Computed values

With LDA, we obtain for the (11-20) surface of In2GaSbAs2 (space group P3m1) (8.8 Å film) an ionization energy of 5.00 eV. With PBE, we obtain for a (11$\bar{2}$0) slab of Ga$_2$Al$_3$Sb$_4$As (space group R3m) (4.3 Å thick layer) an ionization energy of 5.08 eV. With LDA, we obtain for a (11$\bar{2}$0) slab of ferroelectric lithium metatantalate (space group R3c) (5.1 Å thick layer) an ionization energy of 6.60 eV. Calculations on a (110) slab of zincblende aluminium phosphide (5.8 Å thick layer) with PBEsol yield an ionization energy of 5.59 eV. With r2SCAN, we obtain for a sheet of tellurite (tellurium(IV) oxide) (2-layer slab) an ionization energy of 6.13 eV. Calculations on a (100) film of GaAl2As3 (about 8 Å thick ({110} on the underlying cubic axes)) with PBE yield an ionization energy of 5.24 eV. With PBEsol, we obtain for the (0001) surface of Rh2O3 (space group R-3c) (6.9 Å film) an ionization energy of 4.88 eV. Calculations on a (10$\bar{1}$0) slab of Rb$_2$LiRhCl$_6$ (space group P$\bar{3}$m1) (17.9 Å thick layer) with PBEsol yield an ionization energy of 5.18 eV.